Simulation summary

the gas-phase reaction Hf(CH3O)3Cp + Si(OH)2(OSiH3)2 → Hf(OSi(OH)(OSiH3)2)(CH3O)3 + CpH, second reactant: a molecular model of a geminal silanol; surface modeled: silica; r2SCAN-D4//ωB97X-D3(BJ) (remark: not checked against measurements); singlet TS enthalpy relative to isolated reactants (T = 298 K) 0.5 kJ/mol
homogeneous gas reaction in which Ta(CH$_3$)$_3$Cl$_2$ and Si$_2$H$_6$ swap ligands to yield TaH(CH$_3$)$_2$Cl$_2$ and CH$_3$SiH$_2$SiH$_3$; PBE0-D3(BJ)//ωB97X-D3(BJ) (remark: not checked against measurements); singlet TS enthalpy relative to isolated reactants (T = 298 K) 99.8 kJ/mol
gas-phase reaction Ti(OiPr)4 + HF → TiF(OiPr)3 + iPrOH; ωB97M(2)//PBE0-D3(BJ) (remark: not checked against measurements; the reactants first form a complex; the barrier from the reactants' complex may be much higher); apparent enthalpy barrier of the single step at 298 K, relative to infinitely separated reactants -25.5 kJ/mol
gas-phase reaction Cu(dmap)2 + H2O → Cu(OH)(dmap) + Hdmap, dmap: 1-dimethylamino-2-propoxo; ωB97M-V//PBE0-D3(BJ) (remark: not checked against measurements; the saddle lies below the separated products; the barrier from the reactants' complex may be much higher); apparent enthalpy barrier of the single step at 298 K, relative to infinitely separated reactants 1.5 kJ/mol; ΔG^‡ at 298 K, 1 bar for one step, referenced to isolated reactants 49 kJ/mol; ΔG^‡ at 500 K, 1 bar for one step, referenced to isolated reactants 82 kJ/mol; ΔG^‡ at 700 K, 1 bar for one step, referenced to isolated reactants 114 kJ/mol
gas-phase reaction AlH2(OiPr) → AlH + iPrOH; ωB97M-V//PBE0-D3(BJ) (remark: not checked against measurements); ΔH‡ (298 K), one step 295.7 kJ/mol; one-step activation free energy at 298 K and 1 bar 294 kJ/mol; one-step activation free energy at 500 K and 1 bar 293 kJ/mol; one-step activation free energy at 700 K and 1 bar 292 kJ/mol
gas-phase reaction between MoO$_2$Br$_2$ and SiH$_4$ yielding the addition product MoH(O)(SiH$_3$O)Br$_2$; ωB97M-V//ωB97X-D3(BJ) (remark: not checked against measurements); singlet TS enthalpy relative to isolated reactants (T = 298 K) 86.6 kJ/mol
gas-phase reaction BiH3 → BiH + H2; PBE0-D3(BJ) (remark: not checked against measurements; the products need a change of spin); ΔH‡ (298 K), one step 104.3 kJ/mol; ΔS‡ (298 K, 1 bar), one step 8 J/(mol K)
gas-phase silylation Ru(dmpd)2 + SiH4 → Ru(SiH3)(dmpd) + Hdmpd, Hdmpd: 2,4-dimethyl-1,3-pentadiene, dmpd: 2,4-dimethylpentadienyl; ωB97M-V//ωB97X-D3(BJ) (remark: not checked against measurements; the saddle lies below the separated products; part of the path wasn't followed, so the barrier may be higher); singlet TS enthalpy relative to isolated reactants (T = 298 K) 57.2 kJ/mol
the gas-phase protolysis ZrCl4 + CH3OH → Zr(CH3O)Cl3 + HCl; CCSD(T)//ωB97X-D3(BJ) (remark: the same calculation in ωB97M-V missed its lab check on activation energies; its basis overbinds saddles with such heavy atoms, so the barrier is probably too low); singlet TS enthalpy relative to isolated reactants (T = 298 K) -2.9 kJ/mol
gas-phase reaction Zn(NHtBu)2 → Zn(NH2)(NHtBu) + Me2C=CH2; ωB97M-V//PBE0-D3(BJ) (remark: not checked against measurements); ΔH‡ (298 K), one step 271.2 kJ/mol; one-step activation free energy at 298 K and 1 bar 270 kJ/mol; one-step activation free energy at 500 K and 1 bar 269 kJ/mol; one-step activation free energy at 700 K and 1 bar 268 kJ/mol
gas-phase reaction CoCp(CO)2 + SiCl(OSiH3)3 → CoCl(CO)2 + Si(OSiH3)3(cyclo[CHCHCHCHCH]), second reactant: a molecular model of a chloride; surface modeled: silica; ωB97M-V//ωB97X-D3(BJ) (remark: not checked against measurements); activation enthalpy ΔH‡ at 298 K for the triplet pathway from isolated reactants 119.3 kJ/mol
formation of SnCl and SiH$_3$Cl from SnCl$_2$ and SiH$_3$ via gas-phase abstraction; r2SCAN-D4//ωB97X-D3(BJ) (remark: the same calculation in ωB97M-V missed its lab check on activation energies); enthalpic barrier at 298 K from infinitely separated reactants along the doublet reaction path -41.2 kJ/mol
gas-phase reaction Zr(tBu)Cl3 → ZrHCl3 + Me2C=CH2; PBE0-D3(BJ) (remark: not checked against measurements; the saddle lies below the separated products); ΔH‡ (298 K), one step 119.6 kJ/mol; ΔS‡ (298 K, 1 bar), one step -6 J/(mol K)
gas-phase reaction MoEt6 → MoHEt5 + C2H4; CCSD(T)//PBE0-D3(BJ) (remark: not checked against measurements); ΔH‡ (298 K), one step 84.2 kJ/mol
gas-phase abstraction Ru(dmbd)(CO)3 + H → Ru(CH3C(CH2)C(CH2)CH2)(CO)3 + H2, dmbd: 2,3-dimethylbutadiene; r2SCAN-D4//ωB97X-D3(BJ) (remark: the same calculation in ωB97M-V missed its lab check on activation energies); enthalpic barrier at 298 K from infinitely separated reactants along the doublet reaction path 2.3 kJ/mol
the gas-phase reaction AsH2(tBu) + NH3 → AsH(tBu)(NH2) + H2; PBE0-D3(BJ) (remark: not checked against measurements; the barrier from the reactants' complex may be much higher); apparent enthalpy barrier of the single step at 298 K, relative to infinitely separated reactants 212.6 kJ/mol; activation entropy ΔS‡ at 298 K and 1 bar, elementary step, referenced to the isolated reactants -155 J/(mol K)
the gas-phase reaction CH3CH(CH3)NC(CH3)NC(CH3)CH3 → CH3C(CH3)NC(CH3)NH + CH3CHCH2; r2SCAN-D4//PBE0-D3(BJ) (remark: the same calculation in ωB97M-V missed its lab check on main-group barriers); enthalpy of activation at 298 K for a single step 245.1 kJ/mol
the gas-phase reaction Hf(CH3O)(MeCp)2(CH3) + SiH3OH → Hf(OSiH3)(CH3O)(MeCp)2 + CH4, second reactant: a molecular model of a lone silanol, in its smallest model; surface modeled: silica; r2SCAN-D4//ωB97X-D3(BJ) (remark: not checked against measurements); singlet TS enthalpy relative to isolated reactants (T = 298 K) 18.5 kJ/mol
homogeneous gas reaction in which ZrCl$_4$ and Zn(C$_2$H$_5$)$_2$ swap ligands to yield Zr(C$_2$H$_5$)Cl$_3$ and Zn(C$_2$H$_5$)Cl; ωB97M-V//ωB97X-D3(BJ) (remark: not checked against measurements; the saddle lies below the separated products); singlet TS enthalpy relative to isolated reactants (T = 298 K) -20.5 kJ/mol
the gas-phase reaction NbEt5 + H2O → NbEt4(OH) + C2H6; PBE0-D3(BJ) (remark: not checked against measurements; the barrier from the reactants' complex may be much higher); apparent enthalpy barrier of the single step at 298 K, relative to infinitely separated reactants 18.7 kJ/mol; activation entropy ΔS‡ at 298 K and 1 bar, elementary step, referenced to the isolated reactants -157 J/(mol K)
gas-phase reaction TaCl4(NHiPr) → TaHCl4 + HN=CMe2; CCSD(T)//PBE0-D3(BJ) (remark: not checked against measurements; the saddle lies below the separated products); ΔH‡ (298 K), one step 158.0 kJ/mol
gas-phase reaction Al(N(CH3)2)2(dmap) → Al(CH3N(CH2)CH2CH(CH3)O)(N(CH3)2) + HN(CH3)2, dmap: 1-dimethylamino-2-propoxide; rev-vdW-DF2//PBE0-D3(BJ) (remark: the same calculation in ωB97M-V missed its lab check on main-group barriers; the saddle lies below the separated products); enthalpy of activation at 298 K for a single step 152.5 kJ/mol
gas-phase reaction P(NEt2)3 → PH(NEt2)2 + EtN=CHMe; r2SCAN-D4//PBE0-D3(BJ) (remark: not checked against measurements); ΔH‡ (298 K), one step 232.1 kJ/mol
gas-phase reaction HCl + SiH3OSiOSiH3 → SiHCl(OSiH3)2, second reactant: a molecular model of a twofold Si, which is a silylene; surface modeled: silica; PW6B95-D3(BJ)//ωB97X-D3(BJ) (remark: not checked against measurements); singlet TS enthalpy relative to isolated reactants (T = 298 K) 42.9 kJ/mol
gas-phase reaction Si(CH3)3(NHSi(CH3)3) + Si(NH2)4 → Si(CH3)3(NHSi(NH2)3) + Si(CH3)3(NH2), second reactant: a molecular model of an amino group; surface modeled: silicon nitride; PBE0-D3(BJ)//ωB97X-D3(BJ) (remark: not checked against measurements); singlet TS enthalpy relative to isolated reactants (T = 298 K) 147.9 kJ/mol
gas-phase reaction Si(CH3)3(OCH3) + Si(OH)3(Si(OH)3) → Si(CH3)3(Si(OH)3) + Si(OH)3(OCH3), second reactant: a molecular model of an oxygen vacancy, which is an Si-Si bond; surface modeled: silica; PW6B95-D3(BJ)//ωB97X-D3(BJ) (remark: not checked against measurements); singlet TS enthalpy relative to isolated reactants (T = 298 K) 124.7 kJ/mol
the gas-phase silylation SiF4 + SiH4 → SiH3SiF3 + HF; CCSD(T)//ωB97X-D3(BJ) (remark: not checked against measurements); singlet TS enthalpy relative to isolated reactants (T = 298 K) 309.1 kJ/mol
silyl-transfer reaction Al(CH$_3$)$_3$ + SiH$_2$Cl$_2$ → Al(SiHCl$_2$)(CH$_3$)$_2$ + CH$_4$ in the gas phase; PW6B95-D3(BJ)//ωB97X-D3(BJ) (remark: not checked against measurements); singlet TS enthalpy relative to isolated reactants (T = 298 K) 113.2 kJ/mol
the gas-phase reaction SnCl3(NMe2) → SnHCl3 + MeN=CH2; ωB97M-V//PBE0-D3(BJ) (remark: not checked against measurements); ΔH‡ (298 K), one step 246.2 kJ/mol; one-step activation free energy at 298 K and 1 bar 246 kJ/mol; one-step activation free energy at 500 K and 1 bar 246 kJ/mol; one-step activation free energy at 700 K and 1 bar 246 kJ/mol
gas-phase reaction Zr(NMe2)4 → ZrH(NMe2)3 + MeN=CH2; ωB97M(2)//PBE0-D3(BJ) (remark: not checked against measurements; the saddle lies below the separated products); ΔH‡ (298 K), one step 168.4 kJ/mol
gas-phase abstraction Cu(acac)2 + H → Cu(CH3C(O)CHC(CH2)O)(acac) + H2, acac: acetylacetonate; r2SCAN-D4//ωB97X-D3(BJ) (remark: the same calculation in ωB97M-V missed its lab check on activation energies); activation enthalpy ΔH‡ at 298 K for the triplet pathway from isolated reactants -2.9 kJ/mol
gas-phase oxidative addition Rh(EtCp) + NH3 → RhH(EtCp)(NH2); ωB97M-V//ωB97X-D3(BJ) (remark: this method missed its lab check on activation energies); singlet TS enthalpy relative to isolated reactants (T = 298 K) 25.5 kJ/mol